formula	space group	system	measured	theory	remark	result
triclinic CaLa3Au2Si2	No. 1	-	-	HSE06	-	density of states within about 0.4 eV of the Fermi level 0.563 states/eV per atom
Na2BaSrB2O6	Cm	-2% biaxial strain in the (100) plane	-	HSE06+BSE	-	binding energy of the lowest direct exciton 0.781 eV; refractive index at 589 nm with excitons 1.815
trigonal W2Sn2S5Se3	No. 156	-	-	optB88-vdW	-	density of states within about 0.4 eV of the Fermi level 0.300 states/eV per atom
triclinic C8H6N2O2S4	No. 2	at 1.5 GPa	-	HSE06+D3	-	computed band gap 1.8 eV
tetragonal V2MoAl	No. 131	-	-	LDA	-	density of states within about 0.2 eV of the Fermi level 1.486 states/eV per atom
orthorhombic KMn2Cl7	No. 65	-	-	LDA	not the ground state; doubtful: the gap is so narrow that the bands may be crossed or inverted	computed band gap 0.1 eV
monoclinic VAu4	No. 12	ε_biax = +3% in the (100) plane	unstrained VAu4 (I4/m): saturation moment per atom = 0.2 μB (0 K, approximate value, ordered alloy)	LDA	-	net magnetic moment 0.0 μB per atom
monoclinic SnGeC4	No. 8	-	-	MS1	doubtful: it includes the strain energy of another functional's geometry	formation energy 0.8 eV per atom
triclinic Cu3AgGe2S4Se2	No. 1	-	-	PET-OMat-S (machine-learned potential)	-	bulk modulus 63 GPa
Rb3NbSeTe3	R3m	-	-	PBEsol	-	formation energy -0.8 eV per atom
trigonal TlSnSbBr6	No. 149	-	-	PBEsol	-	volume 37 Å³ per atom
MgTlO6Br	P312	on the lattice of MgTlO6I	-	PBEsol	-	elastic constant C33 138.4 GPa; elastic constant C44 17.75 GPa; Poisson's ratio (Hill average) 0.333; longitudinal speed of sound in a polycrystal 4.666 km/s; transverse speed of sound in a polycrystal 2.335 km/s; elastic Debye temperature 338.9 K